crystal, symmetry, system, functional, remark, result
Mn2GeBr6, C2/m, "2D form, 2 layers", HISS, -, magnetic moment 1.11 μ_B/atom
Y3Ta6ON11, Cm, middle pair, DFT-PBEsol, doubtful: the reference from which the result counts may be unsound, defect–defect interaction energy (negative if attractive) -0.055 eV
InAl5(110) surface, P4/mmm, 8.3 Å film, DFT (LDA), -, work function φ 4.39 eV
Mg2InSbN4, Pmn21, "Au substituting for Mg, 1 in 8", DFT-r2SCAN, -, net spin magnetic moment per cell 1 μ_B; maximum local spin moment 0.278 μ_B
Ag3Sn(100) surface, I4/mmm, 4.2 Å film, DFT-r2SCAN, "doubtful: the k-mesh, or the interpolation on it, may be too coarse", work function φ 4.25 eV
MgPt2In(100) surface, I4/mmm, 4.2 Å film, r²SCAN+rVV10, doubtful, density of states N(E) averaged over approximately E_F ± 0.2 eV 0.382 states/eV per atom
TlF, -, "(010)-oriented film, about 9 Å thick, with Cs for the outermost Tl", DFT-r2SCAN, -, ionization potential 4.46 eV
ordered TiIn1.5Al1.5, Pmmm, -, vdW-DF-C09, -, density of states N(E) averaged over approximately E_F ± 0.4 eV 0.655 states/eV per atom
CdZn4SeTe4, R3m, -, DFT-PBEsol, -, C13 30.76 GPa; C33 93.29 GPa; C44 18.57 GPa; VRH Poisson's ratio 0.311; v_L (polycrystal) 3.698 km/s; transverse wave speed c_T in a polycrystalline solid 1.938 km/s
Pd16AgAu, C2/m, -, PET-MAD-S 1.6 (machine-learned potential), -, heat of formation 0.00 eV/atom
BaInP, P4/nmm, -, DFT-r2SCAN, -, heat of formation -0.86 eV/atom
Fe5Si2Ge, I4/mmm, -, DFT (LDA), -, heat of formation -0.40 eV/atom
In3Ga4AsSb6, P1, "neutral In vacancy (site 3 of 3), 28-atom cell, from the pure elements", PBEsol+D3(BJ), doubtful: it includes the strain energy of another functional's geometry, defect formation enthalpy ΔH_f 2.26 eV
La2Co3RhPt6, C2/m, -, DFT-PBEsol, not the ground state, heat of formation -0.50 eV/atom
ScPd5Ag2, I4/mmm, -, DFT-PBEsol, -, volume per atom 15.5 Å³/atom
CaPtPdAl2, P4/nmm, "neutral Ca_i, 30-atom cell, from the pure elements", SOGGA, doubtful: it includes the strain energy of another functional's geometry, defect formation enthalpy ΔH_f 2.34 eV
Ba2NH, P-3m1, "(11-20) surface, 3.9 Å film", MS1, -, computed bandgap 0.82 eV
Sc6IrCo5(010) surface, Cmmm, 13.1 Å film, DFT-PBEsol, -, work function φ 3.89 eV
HfGeO4, P21/c, -, r²SCAN+rVV10, -, hole effective mass (harmonic mean over directions) 1.811 m0
Ca3Y3As2PS3, Cm, -, AM05, doubtful, electron effective mass 0.28 m0
CsRbHCl(11-20) surface, R3m, 4.5 Å film, HSE12s, -, computed minimum direct energy gap 3.666 eV
NbCuSe2, P63mc, "(11-20) surface, 8.8 Å film", DFT-r2SCAN, doubtful: the gap is so narrow that the bands may be crossed or inverted, computed minimum direct energy gap 0.106 eV
Mg5Zr4(101) surface, I4/mmm, 7.6 Å film, WC, -, density of states N(E) averaged over approximately E_F ± 0.2 eV 1.113 states/eV per atom
HfZr5VSb2, Amm2, -, DFT-r2SCAN, -, bulk elastic modulus 111 GPa